Simulation summary

At the DFT-PBEsol level, He interstitial at the 60° 1/2⟨110⟩ dislocation in Cu (copper) (space group Fm-3m, cubic) (b = 1/2⟨110⟩, line direction ⟨110⟩, slip plane (111), defect spacing of 7.6 Å along the line) (remark: the same calculation in r2SCAN missed its lab check) shows a binding energy to the dislocation (positive if they attract) of 0.90 eV.
According to HSE06 on r2SCAN geometries, interstitial H at the 90° Shockley partial in Ge (space group Fd-3m) (Burgers vector 1/6⟨112⟩, line along ⟨110⟩, glide plane (111), core structure: glide set, with the single-period reconstruction, one defect per 16.1 Å of line) (remark: the same calculation in r2SCAN missed its lab check in Si; the clean core has a lower form, which was corrected for; an electronic state is unsure) has a binding energy to the dislocation (positive if they attract, Fermi level at mid-gap, charge -1 at the core and +1 in the bulk) of 1.00 eV and a binding energy to the dislocation (positive if they attract, charge -1) of 1.16 eV.
At the DFT (r2SCAN) level, nitrogen on the tellurium sublattice at the Cd-core 30° Shockley partial dislocation in CdTe (cadmium telluride) (space group F-43m, cubic) (Burgers vector 1/6⟨112⟩, line along ⟨110⟩, glide plane (111), core structure: glide set, unreconstructed, one defect per 18.5 Å of line) (remark: this method missed its lab check in Si; includes the potential of a charged line, which depends on the cell) shows a binding energy to the dislocation (positive if they attract, Fermi level 0.36 eV above the valence band) of 0.69 eV and a binding energy to the dislocation (positive if they attract, Fermi level 1.12 eV above the valence band) of 0.69 eV.
At the HSE06 on r2SCAN geometries level, Si-site Nb at a full 60° dislocation in Si (silicon) (space group Fd-3m, cubic) (Burgers vector 1/2⟨110⟩, line along ⟨110⟩, glide plane (111), core structure: glide set, with a 5/7 ring and its core atoms paired along the line, one defect per 15.4 Å of line) (remark: the same calculation in r2SCAN missed its lab check) shows a binding energy to the dislocation (positive if they attract, Fermi level at mid-gap, charge +1 at the core and 0 in the bulk) of 1.79 eV, a binding energy to the dislocation (positive if they attract, charge +1) of 1.96 eV and a binding energy to the dislocation (positive if they attract, charge 0) of 1.77 eV.
According to RPBE on PBEsol geometries, substitutional Zr (Pt site) at the 1/2⟨110⟩ dislocation of 60° character in Pt (platinum) (space group Fm-3m, cubic) (b = 1/2⟨110⟩, line direction ⟨110⟩, slip plane (111), defect spacing of 8.3 Å along the line) (remark: the same calculation in r2SCAN missed its lab check in other metals) has a binding energy to the dislocation (positive if they attract) of 0.23 eV.
At the DFT (r2SCAN) level, Au_B at the B core of the 90° Shockley partial dislocation in BAs (boron arsenide) (space group F-43m, cubic) (Burgers vector 1/6⟨112⟩, line along ⟨110⟩, glide plane (111), core structure: glide set, with the double-period reconstruction, one defect per 13.5 Å of line) (remark: this method missed its lab check in Si; the clean dislocation would itself be charged) shows a binding energy to the dislocation (positive if they attract, Fermi level at mid-gap, charge 0 at the core and -1 in the bulk) of 2.04 eV.
According to HSE06 on r2SCAN geometries, In substituting for Si at an a-type threading edge dislocation (TED) in SiC (silicon carbide) (space group P6$_3$mc, hexagonal) (4H polytype, b = 1/3⟨11-20⟩, line direction [0001], slip plane (1-100), lowest-energy core found, defect spacing 10.1 Å along the line) (remark: the same calculation in r2SCAN missed its lab check in Si; may not be converged with the cell's size; a better reconstructed core would probably bind less) has a binding energy to the dislocation (positive if they attract, Fermi level 0.97 eV above the valence band) of 3.47 eV and a binding energy to the dislocation (positive if they attract, Fermi level 1.89 eV above the valence band) of 3.10 eV.
At the DFT (r2SCAN) level, interstitial Cu at the Zn core of the 30° Shockley partial in ZnSe (space group F-43m) (Burgers vector 1/6⟨112⟩, line along ⟨110⟩, glide plane (111), core structure: glide set, unreconstructed, one defect per 16.0 Å of line) (remark: this method missed its lab check in Si; includes the potential of a charged line, which depends on the cell) shows a binding energy to the dislocation (positive if they attract, Fermi level 0.57 eV above the valence band) of -0.05 eV and a binding energy to the dislocation (positive if they attract, Fermi level 1.56 eV above the valence band) of 0.89 eV.
According to DFT (r2SCAN), Si on the Ga sublattice at the As-terminated core of the Frank partial dislocation of vacancy character in GaAs (gallium arsenide) (space group F-43m, cubic) ((111) stacking fault bounded by a 1/3⟨111⟩ partial running along ⟨110⟩, minimum-energy core found, linear defect density 1 per 16.0 Å) (remark: this method missed its lab check in Si; includes the potential of a charged line, which depends on the cell) has a binding energy to the dislocation (positive if they attract, Fermi level 0.09 eV above the valence band) of 0.41 eV and a binding energy to the dislocation (positive if they attract, Fermi level 0.85 eV above the valence band) of 0.85 eV.
At the RPBE on PBEsol geometries level, Zn on Nb's site at the 1/2⟨111⟩ 71° mixed dislocation in Nb (space group Im-3m) (Burgers vector 1/2⟨111⟩, line along ⟨111⟩, glide plane (110), one defect per 8.5 Å of line) (remark: the same calculation in r2SCAN missed its lab check in other metals) shows a binding energy to the dislocation (positive if they attract) of 0.39 eV.
According to r2SCAN on PBEsol geometries, Pd_Ta at the 1/2⟨111⟩ screw dislocation in Ta (tantalum) (space group Im-3m, cubic) (Burgers vector b = 1/2⟨111⟩, ξ = ⟨111⟩, linear defect density of 1 per 8.5 Å) (remark: this method missed its lab check; only the best place tried, as it's hardly bound or is repelled) has a binding energy to the dislocation (positive if they attract) of -0.06 eV.
According to RPBE on PBEsol geometries, substitutional Mn (Al site) at the 1/2⟨110⟩ dislocation of 60° character in Al (aluminum) (space group Fm-3m, cubic) (b = 1/2⟨110⟩, line direction ⟨110⟩, slip plane (111), defect spacing of 8.5 Å along the line) (remark: the same calculation in r2SCAN missed its lab check) has a binding energy to the dislocation (positive if they attract) of 0.15 eV.
At the HSE06 on r2SCAN geometries level, Mg_Al at the Al core of the 30° Shockley partial dislocation in AlP (aluminum phosphide) (space group F-43m, cubic) (Burgers vector 1/6⟨112⟩, line along ⟨110⟩, glide plane (111), core structure: glide set, with its core atoms paired along the line, one defect per 15.5 Å of line) (remark: the same calculation in r2SCAN missed its lab check in Si; includes the potential of a charged line, which depends on the cell) shows a binding energy to the dislocation (positive if they attract, Fermi level 1.21 eV above the valence band) of 1.17 eV and a binding energy to the dislocation (positive if they attract, Fermi level 2.28 eV above the valence band) of 0.18 eV.
At the HSE06 on r2SCAN geometries level, Zn interstitial at the Sb-core 90° Shockley partial dislocation in GaSb (gallium antimonide) (space group F-43m, cubic) (Burgers vector 1/6⟨112⟩, line along ⟨110⟩, glide plane (111), core structure: glide set, with the double-period reconstruction, one defect per 17.3 Å of line) (remark: the same calculation in r2SCAN missed its lab check in Si; the core shifts or is rebuilt, so it depends on the defects' spacing; an electronic state is unsure) shows a binding energy to the dislocation (positive if they attract, charge 0) of 0.65 eV.
According to HSE06 on r2SCAN geometries, C_P at the P core of the Lomer edge dislocation in GaP (gallium phosphide) (space group F-43m, cubic) (Burgers vector 1/2⟨110⟩, line along ⟨110⟩, glide plane (001), core structure: 5/7 ring, one defect per 15.4 Å of line) (remark: the same calculation in r2SCAN missed its lab check in Si; includes the potential of a charged line, which depends on the cell; the crystal between the cell's cores is strongly sheared) has a binding energy to the dislocation (positive if they attract, Fermi level 0.37 eV above the valence band) of 1.32 eV and a binding energy to the dislocation (positive if they attract, Fermi level 1.59 eV above the valence band) of 1.32 eV.
According to RPBE on PBEsol geometries, Hf on W's site at the 1/2⟨111⟩ 71° mixed dislocation in W (space group Im-3m) (Burgers vector 1/2⟨111⟩, line along ⟨111⟩, glide plane (110), one defect per 8.2 Å of line) (remark: the same calculation in r2SCAN missed its lab check) has a binding energy to the dislocation (positive if they attract) of 0.73 eV.
At the DFT (r2SCAN) level, Ga-site Be at a c-type TSD in GaN (gallium nitride) (space group P6$_3$mc, hexagonal) (pure screw, b = [0001] along its own line, minimum-energy core found, single defect in a cell 10.4 Å long along the line) (remark: this method missed its lab check in Si; the core shifts or is rebuilt, so it depends on the defects' spacing) shows a binding energy to the dislocation (positive if they attract, Fermi level at mid-gap, charge +1 at the core and -1 in the bulk) of 1.54 eV and a binding energy to the dislocation (positive if they attract, charge -1) of 1.16 eV.
At the DFT (r2SCAN) level, the C vacancy at the interstitial-type Frank partial dislocation in C (carbon) (space group Fd-3m, cubic) (Burgers vector 1/3⟨111⟩, line along ⟨110⟩, fault plane (111), core structure: 5/7 ring, with every atom fourfold, one defect per 10.1 Å of line) (remark: this method missed its lab check in Si) shows a binding energy to the dislocation (positive if they attract, Fermi level 0.14 eV above the valence band) of 6.36 eV and a binding energy to the dislocation (positive if they attract, Fermi level 3.3 eV above the valence band) of 5.43 eV.
At the DFT (r2SCAN) level, As_P at the P core of the 30° Shockley partial dislocation in InP (indium phosphide) (space group F-43m, cubic) (Burgers vector 1/6⟨112⟩, line along ⟨110⟩, glide plane (111), core structure: glide set, with its core atoms paired along the line, one defect per 16.7 Å of line) (remark: this method missed its lab check in Si) shows a binding energy to the dislocation (positive if they attract, charge 0) of 0.09 eV.
According to r2SCAN on RPBE geometries, Pt substituting for Co at the basal ⟨a⟩ edge dislocation in Co (cobalt) (space group P6$_3$/mmc, hexagonal) (b = 1/3⟨11-20⟩, ξ ∥ ⟨1-100⟩, gliding on (0001), periodic images of the defect 8.7 Å apart along the line) (remark: this method missed its lab check in other metals; this method wrongly puts fcc cobalt below hcp) has a binding energy to the dislocation (positive if they attract) of 0.15 eV.
At the DFT (r2SCAN) level, interstitial Mg at the perfect basal screw dislocation in AlN (space group P63mc) (Burgers vector 1/3⟨11-20⟩, line along ⟨11-20⟩, core structure: shuffle set, in the middle of a six-membered ring, one defect per 12.4 Å of line) (remark: this method missed its lab check in Si; the core shifts or is rebuilt, so it depends on the defects' spacing) shows a binding energy to the dislocation (positive if they attract, Fermi level at mid-gap, charge +1 at the core and +2 in the bulk) of 2.33 eV, a binding energy to the dislocation (positive if they attract, charge +2) of 1.51 eV, a binding energy to the dislocation (positive if they attract, charge +1) of 4.72 eV, a binding energy to the dislocation (positive if they attract, charge 0) of 5.94 eV and a binding energy to the dislocation (positive if they attract, charge -2) of 6.77 eV.
At the r2SCAN on PBEsol geometries level, substitutional Ti (Ir site) at the 1/2⟨110⟩ dislocation of 60° character in Ir (iridium) (space group Fm-3m, cubic) (b = 1/2⟨110⟩, line direction ⟨110⟩, slip plane (111), defect spacing of 8.1 Å along the line) (remark: this method missed its lab check in other metals) shows a binding energy to the dislocation (positive if they attract) of 0.54 eV.